1. Ag(111) on W2C(111) (ζ-Fe2N structure): r2SCAN+rVV10 interfacial cleavage energy 2.44 J m-2, Wad (capped at 2γ_metal) 2.44 J m-2, equilibrium wetting angle θeq 14.8 deg, interface distance d_int 1.74 Å